First-principles data

Within HSE06, Ba2Cd2Au4ZnAg (C222) is found to have a DOS near E_F (about ±0.4 eV) of 0.359 states/eV per atom, a Voigt–Reuss–Hill shear modulus of 11.89 GPa, an E_VRH of 33.14 GPa, a maximum zone-centre phonon frequency ω_max of the modelled cell of 132.3 cm-1, a VRH Poisson's ratio of 0.394 and a longitudinal sound velocity v_l (polycrystalline) of 2.655 km/s.
monoclinic ordered Cd₀.₇₅Hg₀.₂₅SbAs₀.₅P₀.₅ (Cm, monoclinic) was studied in SOGGA, where its DOS near E_F (about ±0.4 eV) equals 0.370 states/eV per atom and its energy of mixing ΔE_mix (reference states: Cd₃HgSb₄As₄ and Cd₃HgSb₄P₄, both in space group R3m) equals 4.024 meV atom⁻¹.
MnZn12 (Im-3) (on the lattice of MnAl12) was studied in AM05, where its DOS near E_F (about ±0.4 eV) equals 0.424 states/eV per atom, its degree of spin polarisation around E_F equals -12.58 % and its largest local spin magnetic moment μ_spin equals 2.906 Bohr magnetons.
Bf-titanium monoboride was studied in PBEsol, where its DOS near E_F (about ±0.4 eV) equals 0.575 states/eV per atom.
orthorhombic Pt₃Ga (Fmmm, orthorhombic) was studied in r2SCAN, where its DOS near E_F (about ±0.4 eV) equals 0.832 states/eV per atom and its maximum zone-centre phonon frequency ω_max of the modelled cell equals 188.6 cm-1.
rhombohedral Mg₂ScWO₆ (R3, rhombohedral) was studied in HSE06 (remark: doubtful: the run may have ended in a false, metastable or unconverged electronic or spin state), where its DOS near E_F (about ±0.4 eV) equals 0.420 states/eV per atom.
Within r2SCAN, Sc4Fe3RuIn4 (Imm2) (remark: doubtful: the cell isn't fully relaxed) is found to have a DOS near E_F (about ±0.4 eV) of 0.548 states/eV per atom, a degree of spin polarisation around E_F of -40.16 %, a largest local spin magnetic moment μ_spin of 2.616 Bohr magnetons and an energy of mixing ΔE_mix (reference states: ScRuIn and ScFeIn, both in space group I4mm) of 5.420 meV atom⁻¹.
Within SOGGA, orthorhombic palladium monotelluride (Cmcm, orthorhombic) is found to have a DOS near E_F (about ±0.4 eV) of 0.500 states/eV per atom.
TiVB4 (P6/mmm) (2 + 2 superlattice) was studied in r2SCAN, where its DOS near E_F (about ±0.4 eV) equals 0.272 states/eV per atom.
Within WC, W2RhCuAl8 (P312) is found to have a DOS near E_F (about ±0.4 eV) of 0.510 states/eV per atom.
Within r2SCAN, monoclinic GePbSi₂C₃Sn (Cm, monoclinic) is found to have a DOS near E_F (about ±0.4 eV) of 0.077 states/eV per atom, a maximum zone-centre phonon frequency ω_max of the modelled cell of 731.3 cm-1 and an energy of mixing ΔE_mix (reference states: GeSi₃C₃Sn and GePb₃C₃Sn, both in space group Cm) of 63.14 meV atom⁻¹.
orthorhombic NbVN₂ (Pmm2, orthorhombic) (1 + 1 superlattice) was studied in PBEsol, where its DOS near E_F (about ±0.4 eV) equals 0.189 states/eV per atom, its Voigt–Reuss–Hill shear modulus equals 242.1 GPa, its E_VRH equals 586.6 GPa, its ρ × λ (directional average) equals 51.98 10⁻¹⁶ Ω m², its VRH Poisson's ratio equals 0.211 and its longitudinal sound velocity v_l (polycrystalline) equals 9.409 km/s.
trigonal ordered Ga₂.₅Al₀.₅N₂P (P3m1, trigonal) was studied in HISS, where its DOS near E_F (about ±0.4 eV) equals 0.019 states/eV per atom.
Within MN12-SX, monoclinic Hf₃TaS₆Se₂ (C2/m, monoclinic) is found to have a DOS near E_F (about ±0.4 eV) of 0.301 states/eV per atom.
tetragonal BaAl₂GaSi (I4mm, tetragonal) was studied in r2SCAN, where its DOS near E_F (about ±0.4 eV) equals 0.396 states/eV per atom and its maximum zone-centre phonon frequency ω_max of the modelled cell equals 305.9 cm-1.
Within r²SCAN+SOC, monoclinic ordered Zr₀.₅Ti₀.₅W₂Mo₃ (C2/m, monoclinic) (on the lattice of ZrTiV4Mo6) is found to have a DOS near E_F (about ±0.4 eV) of 0.563 states/eV per atom.
La2W4PbSiGe2C2 (I4mm) was studied in mBEEF, where its DOS near E_F (about ±0.4 eV) equals 0.461 states/eV per atom and its energy of mixing ΔE_mix (reference states: La₂W₄SiGe₃C₂ and La₂W₄Pb₃SiC₂, both in space group I4mm) equals 1.523 meV atom⁻¹.
Ba4NiPt (P2/m) was studied in HSE06, where its DOS near E_F (about ±0.4 eV) equals 0.533 states/eV per atom and its energy of mixing ΔE_mix (reference states: Ba₂Pt and Ba₂Ni, both in space group R3̄m) equals 2.000 meV atom⁻¹.
Within HSE06, monoclinic In₃Al₂GaP₆ (C2/m, monoclinic) is found to have a DOS near E_F (about ±0.4 eV) of 0.368 states/eV per atom.
Within optB88-vdW, triclinic Pt₁₀GaSn (P1̄, triclinic) is found to have a DOS near E_F (about ±0.4 eV) of 0.848 states/eV per atom.
tetragonal Pt₂PdSn (P4/mmm, tetragonal) was studied in WC, where its DOS near E_F (about ±0.4 eV) equals 0.343 states/eV per atom.
trigonal Ti₂CrN (P3̄m1, trigonal) was studied in PBEsol, where its DOS near E_F (about ±0.4 eV) equals 0.810 states/eV per atom, its Voigt–Reuss–Hill shear modulus equals 68.85 GPa, its E_VRH equals 180.0 GPa, its C11 equals 314.8 GPa, its C12 equals 132.6 GPa and its C13 equals 57.78 GPa.
monoclinic HfPd₅ (P2/m, monoclinic) was studied in HSE06, where its DOS near E_F (about ±0.4 eV) equals 0.270 states/eV per atom.
orthorhombic ordered Zr₀.₇₅Ti₁.₂₅N (Imm2, orthorhombic) was studied in r²SCAN+SOC, where its DOS near E_F (about ±0.4 eV) equals 0.491 states/eV per atom and its energy of mixing ΔE_mix (reference states: Zr₂N and Ti₂N, both in space group P42/mnm) equals 46.25 meV atom⁻¹.